First-principles data

Compound & Space group & System & Method & Bader charge of Te (ground state) [e] & Change in the Bader charge of Te (from the perfect crystal) [e] \\
\hline
zinc-blende cadmium telluride & F-43m & F_Te center, charge -1, atom: Te with 4 Cd at 2.81 to 2.99 Å, 4.6 Å from the defect & r2SCAN meta-GGA & -0.61 & -0.01 \\